Calculated properties

With r²SCAN shifted to the HSE06 gap, we obtain for Tm2ZnS4 (Pnma) a refractive index na at 589 nm of 2.42, a real part of the refractive index for E ∥ b at 589 nm of 2.44 and a n (E ∥ c, λ = 589 nm) of 2.43.

With r2SCAN, we obtain for tetragonal Co-Ni-Rh compound Co4Ni4Rh (I4/mmm, #139) an interband part of Im ε(ω) at a photon energy of 0.5 eV of 104, an interband part of Im ε(ω) at a photon energy of 0.75 eV of 52, an interband part of Im ε(ω) at a photon energy of 1 eV of 39, an interband part of Im ε(ω) at a photon energy of 1.25 eV of 33, an interband part of Im ε(ω) at a photon energy of 1.5 eV of 29 and an interband part of Im ε(ω) at a photon energy of 2 eV of 24.

Calculations on orthorhombic Ta-Ga-Al compound TaGaAl (Cmcm, #63) with r2SCAN yield an average interband ε₂ between 800 and 2500 nm of 23.

With r²SCAN+rVV10, we obtain for Mg3SnTe4 (P2/c) a density-of-states mass of conduction electrons of 0.48 m_e, an effective conduction band density of states (300 K) of 8.4e+18 per cm³, an E_CB2 − E_CB1 of 0.82 eV, a hole eff. mass of 0.46 m_e, a m*_DOS,h of 1.2 m_e and an effective valence band density of states (300 K) of 3.4e+19 per cm³.

Calculations on triclinic rubidium aluminum uranium sulfide (RbAlUS4) (P-1, #2) with r²SCAN+rVV10 yield an Al–S nearest-neighbor distance of 2.21 Å, a U–S nearest-neighbor distance of 2.70 Å and a Rb–S nearest-neighbor distance of 3.20 Å.

With r²SCAN+rVV10, we obtain for monoclinic PtGa2I6Cl2 (C2/m, #12) a distance to the convex hull of 16 meV atom⁻¹, an E_coh of 2.77 eV per atom, a density of 4.89 g cm⁻³ and a formation energy with SOC of -0.610 eV per atom.

With r2SCAN, we obtain for cubic Na-Au-In compound Na3AuIn2 (Fd-3m, #227) an elastic shear modulus of 14.5 GPa, a Young's modulus of 37.5 GPa, a Poisson's ratio (μ) of 0.29, a density of 5.34 g cm⁻³, a hydrostatic bulk modulus of 29.6 GPa and an AU of 0.00.

Calculations on CaTcO4Br (C2/m) with r2SCAN yield a hole effective mass along [010] of 5.3 m_e and a hole mass along the a-axis of 9.5 m_e.